H2O adsorbed on Si-terminated C54-TiSi2(111)
functional: RPBE//rev-vdW-DF2
remark: the same calculation in rev-vdW-DF2 missed its lab check
adsorption energy (negative values indicate binding): 0.05 eV

gas-phase dissociative ionization e⁻ + CF3CH=CHF → CF3CHCF⁺ (rearranged) + H + 2 e⁻, parent molecule: (E)-1,3,3,3-tetrafluoropropene
functional: r2SCAN-D4//ωB97X-D3(BJ)
thermochemical threshold Eth(0 K): 11.48 eV

gallium zinc oxide (amorphous, 1 Ga per 5 Zn), O atom (of a hydroxyl; neighbours Zn at 2.00 Å (which has 4 O), Zn at 2.11 Å (4 O), Zn at 2.14 Å (4 O); H at 0.972 Å; 0.97 Å from the defect) at interstitial H (charge +1; as a hydroxyl; nearest metals Zn at 2.4 Å, Zn at 2.5 Å, Zn at 2.5 Å, Zn at 2.6 Å and Zn at 2.6 Å)
functional: r2SCAN ΔSCF
remark: a learned potential made the glass; without the cell's charged background, about 0.2 eV higher per unit of positive charge
oxygen 1s core-level binding energy minus its mean value in the film without defects: 1.47 eV

amorphous Ga-Zn oxide (Ga:Zn = 1:1), O atom (bonded to 1 Ga and 2 Zn; to 1 Ga and 3 Zn without the defect; 2.76 Å from the defect) at interstitial H (charge -1; as a hydroxyl; nearest metals Ga at 2.5 Å, Ga at 2.5 Å, Zn at 2.5 Å, Zn at 2.6 Å and Zn at 2.8 Å)
functional: r2SCAN meta-GGA
remark: such values missed their lab check; a learned potential made the glass; metals trap two of the electrons, and in HSE06 such forms are almost never as stable as charge +1
NQCC C_Q for ¹⁷O: 4.99 MHz
η (EFG): 0.29

gas-phase dissociative ionization e⁻ + ZrF2(NMe2) → ZrF2 + NMe2⁺ + 2 e⁻
functional: PBE0-D3(BJ)//ωB97X-D3(BJ)
remark: not checked against measurements; a ground state's spin is unsure; the ion is taken intact, though it has a lower isomer
thermochemical threshold Eth(0 K): 12.72 eV

α-cristobalite SiO2(101) with 4.9 single silanols per nm², intact adsorbed SnF4, coverage 0.61 per nm²
functional: r2SCAN on r2SCAN+rVV10 geometries
adsorbate-induced vacuum level shift relative to the adsorbate-free surface: 0.68 eV

one He atom on free-standing monolayer h-BN with a four-atom hole (one N and its three neighbours) whose 6 rim atoms are replaced by O, transition-state structure for through-plane transport
functional: r2SCAN+rVV10
membrane deformation energy: 0.00 eV
total magnetic moment: 0.00 μ_B

Nd-doped monoclinic Hf0.5Zr0.5O2 (P21/c) with Nd on 12.5% of cation sites and charge-compensating vacancies on 3.12% of O sites, stress-free, Hf14Zr14Nd4O62 SQS supercell, one configuration
functional: r2SCAN+rVV10
mass density ρ: 7.758 g/cc
effective polar phonon frequency: 328 1/cm

Au(111) with 7.7 F per nm² on its terrace, etch step *AuF2 + *F → AuF3(g) (the Au is an adatom, and takes F from the terrace), 1.16 nm² cell
functional: RPBE//r2SCAN+rVV10
remark: not checked against measurements; a higher saddle may lie on the way; a lower path may exist; a structure isn't fully relaxed
activation barrier: 0.56 eV
backward barrier from the adsorbed product state: 0.52 eV

CHNH(a) → HCN(a) + H(a) on the Si-terminated (112) face of the tetragonal polymorph of WSi2
functional: harmonic transition-state theory on optB88-vdW//rev-vdW-DF2
remark: the same calculation in rev-vdW-DF2 missed its lab check on barriers
log10 k_fwd (s⁻¹) at 200 °C: 4.0
log10 k_fwd (s⁻¹) at 300 °C: 5.6
log10 k_fwd (s⁻¹) at 400 °C: 6.7

substrate-free ZrO2 film 5 cation layers thick, cut parallel to the (001) plane of the tetragonal P42/nmc crystal, Miller indices referred to a 3.6 × 3.6 × 5.2 Å cell, clean surface
functional: r2SCAN on r2SCAN+rVV10 geometries
remark: not checked against measurements
surface energy γ (mean of both faces): 1.4 J m-2
energy difference E − Em (m: bulk monoclinic P21/c phase): 524.1 meV per cation
parent bulk phase energy with the monoclinic (P21/c) bulk set to zero: 79.8 meV per cation
abs(E_vac(top face) − E_vac(bottom face)): 0.01 eV

SrPd2Bi2 (#129), r2SCAN-relaxed structure
functional: PBEsol + Boltzmann transport with a constant mean free path
remark: not checked against measurements; without dispersion, so weakly bound layers or chains may lie too far apart
Δρ⊥/ρ0 (orbital, averaged over three axes, Bλ = 100 T·nm): 3.4 %
Δρ⊥/ρ0 (orbital, averaged over three axes, Bλ = 1000 T·nm): 67 %
longitudinal orbital MR ratio [ρ(B) − ρ(0)]/ρ(0) at Bℓ = 100 T nm, three-axis mean: 1.3 %
longitudinal orbital MR ratio [ρ(B) − ρ(0)]/ρ(0) at Bℓ = 1000 T nm, three-axis mean: 16 %

the reaction Ta(N(CH3)2)5* → Ta(CH3NCH2)(N(CH3)2)4* + H* on N-terminated ε-TaN(10-11)
functional: RPBE//rev-vdW-DF2
remark: this method puts whole depositions too far uphill
surface reaction energy ΔE, each adsorbate in its own cell: -1.27 eV

molybdenum (Mo) (#229), Ni_Mo defect
functional: r2SCAN + defect scattering theory
residual resistivity per atomic percent in the dilute limit: 6.16 μΩ cm per at.%

β-silicon nitride, Mg_Si-V_N complex, charge 0, spin 1/2, on the N site with 3 Si at a mean 1.73 Å, about Cs symmetry, nucleus: Si with 3 N at 1.69 Å, with the most spin
functional: HSE06 hybrid DFT
remark: this charge is never the stable one; the isotropic part lacks core polarization
weakest principal silicon-29 hyperfine coupling: -124 MHz
²⁹Si A-tensor principal component of second-largest magnitude: -125 MHz
²⁹Si A-tensor eigenvalue of greatest magnitude: -185 MHz

the gas-phase dissociative ionization e⁻ + Et2O → CH3CHOCH2CH3 + H⁺ + 2 e⁻, parent molecule: diethyl ether
functional: r2SCAN-D4//ωB97X-D3(BJ)
thermochemical threshold Eth(0 K): 17.38 eV

Cl-transfer step from adsorbed SiHCl to the Ru(0001) surface, SiHCl* → SiH* + Cl*
functional: harmonic transition-state theory on r2SCAN+rVV10//rev-vdW-DF2
remark: the same calculation in rev-vdW-DF2 missed its lab check on barriers; the barrier may be far too high, as the path may not begin at the reactant's lowest pose
log10 k_fwd (s⁻¹) at 200 °C: 8.4
log10 k_fwd (s⁻¹) at 300 °C: 9.1
log10 k_fwd (s⁻¹) at 400 °C: 9.6
300 °C reverse rate constant per site at unit coverages, log10(k/s⁻¹): 5.2

the gas-phase dissociative ionization e⁻ + InCl(OiPr) → In(OiPr)⁺ + Cl + 2 e⁻
functional: PBE0-D3(BJ)//ωB97X-D3(BJ)
remark: not checked against measurements
thermochemical threshold Eth(0 K): 10.19 eV

amorphous-phase InGaZnO4, In atom (bonded to 5 O at 2.06 to 2.25 Å), melt-quench model no. 4, without defects
functional: r2SCAN meta-GGA
remark: such values missed their lab check, which had only other elements; a learned potential made the glass
C_Q(¹¹⁵In): -172 MHz
η (EFG): 0.67

gaseous Mg(NH2)(NEt2), name: amido(diethylamido)magnesium
functional: ωB97X-D3(BJ)
ZPE correction: 4.417 eV

zinc-blende cadmium sulfide (#216), Ag_Cd defect
functional: DD-RSH-CAM
remark: a charge may not be stable; a lower state may be missing; a further charge may be stable; this method missed its lab check
most positive thermodynamically stable charge state: 1 e
q_min (lowest stable charge state): -1 e

gas-phase dissociation InCl3(NHMe2)⁻ → InCl2(NHMe2)⁻ + Cl
functional: ωB97M-V//ωB97X-D3(BJ)
remark: not checked against measurements
reaction energy for dissociation at 0 K: 2.80 eV

the gas-phase ion-pair formation e⁻ + AuCl(N2) → Au(N2)⁺ (rearranged) + Cl⁻ + e⁻
functional: ωB97M-V//ωB97X-D3(BJ)
remark: not checked against measurements
thermochemical threshold Eth(0 K): 8.37 eV

Ge(100)-(2×1), with one OH and one H on each dimer, and every OH on the same side of the row, band of the bend of GeH bonded to three Ge (the higher in wavenumber of 2 such; one mode per cell) at the reacting site after the step O-H* + Hf(NMe2)4 → O-Hf(NMe2)3* + HNMe2, 1.3 nm² cell
functional: DFT (PBEsol)
remark: not checked against measurements; the product may have lower forms; rough, from few k-points
in-plane infrared intensity Ix + Iy per cell: 670 km/mol

HfO2 (polar orthorhombic, Pca2_1) co-doped with Y on 6.25% and Sc on 6.25% of cation sites, with charge-compensating vacancies on 3.12% of the O sublattice, stress-free, Hf28Y2Sc2O62 SQS supercell, one configuration
functional: r2SCAN+rVV10
remark: not checked against measurements
BH: 218 GPa
Hill shear modulus, GH: 103 GPa

chd adsorbed on Si-terminated Mo3Si(110), chd: 1,3-cyclohexadiene
functional: optB88-vdW//rev-vdW-DF2
remark: the same calculation in rev-vdW-DF2 missed its lab check on binding energies
ΔG of adsorption at 200 °C and a pressure of 10 Pa, harmonic adsorbate model: -0.01 eV
ΔG of adsorption at 300 °C and a pressure of 10 Pa, harmonic adsorbate model: 0.28 eV
ΔG of adsorption at 400 °C and a pressure of 10 Pa, harmonic adsorbate model: 0.57 eV

single gas-phase pair of neutral Si and P atoms, lowest state found, referenced to the free atoms
functional: scalar-relativistic MP2
remark: not checked against measurements
pair interaction energy at an interatomic distance of 0.4 Å: 1031.7 eV
pair interaction energy at an interatomic distance of 0.45 Å: 779.3 eV
pair interaction energy at an interatomic distance of 0.5 Å: 573.5 eV
pair interaction energy at an interatomic distance of 0.6 Å: 324.3 eV
pair interaction energy at an interatomic distance of 0.7 Å: 196.0 eV
pair interaction energy at an interatomic distance of 0.8 Å: 125.3 eV

gas-phase dissociative ionization e⁻ + Re(O)Me → ReMe + O⁺ + 2 e⁻
functional: B2GP-PLYP-D3(BJ)//ωB97X-D3(BJ)
remark: not checked against measurements; includes a large, rough spin-orbit shift
thermochemical threshold Eth(0 K): 20.30 eV

Gd-doped layered hexagonal Al0.67Sc0.33N (2.08% of cation sites, layers held flat), stress-free, Al31Sc16GdN48 SQS supercell, one configuration
functional: HSE06 on r2SCAN+rVV10 geometries
remark: this method missed its lab check; 4f levels left out
calculated E_gap (counting any defect levels): 2.5 eV

gaseous Zr(OH), name: hydroxozirconium
functional: binary-encounter-Bethe (BEB) theory on Hartree-Fock orbitals with an ωB97M-V threshold
remark: not checked against measurements; Hartree-Fock's electronic state may differ from DFT's
σ_ion (total, electron impact, 8 eV): 1.07 Å²
σ_ion (total, electron impact, 10 eV): 2.32 Å²
σ_ion (total, electron impact, 12 eV): 3.35 Å²
σ_ion (total, electron impact, 15 eV): 4.49 Å²
σ_ion (total, electron impact, 20 eV): 5.91 Å²
σ_ion (total, electron impact, 30 eV): 7.30 Å²

amorphous indium gallium zinc oxide (In:Ga:Zn = 5:1:6 in atomic ratio) with interstitial oxygen, Fermi level at the CBM, chemical potential set by ½O2, site forming a peroxide-type O–O dimer in the 0 charge state, one atom with bond lengths of 2.04 Å to Zn and 2.22 Å to In, the other 2.36, 2.44 and 2.47 Å to In
functional: DD-PBE0
remark: a learned potential made the glass; not checked against measurements, and a related check on crystals missed; one site in one model; includes a lasting rearrangement of the glass
energy of formation for charge state -2: -1.38 eV

pristine (101) face of TiO2 in the anatase structure, ordered monolayer of the alcohol C4H10O (R-OH → RO* + H*, R = butyl, H* on a surface anion), surface density 2.58 molecules per nm², 1 in each cell
functional: r2SCAN+rVV10 on rev-vdW-DF2 geometries
remark: this kind of calculation missed its lab check; such changes were mostly too negative; protons moved, so the layer isn't quite the equation's product
coating-induced work function change Δφ from the vacuum level shift under flat-band conditions: -1.89 eV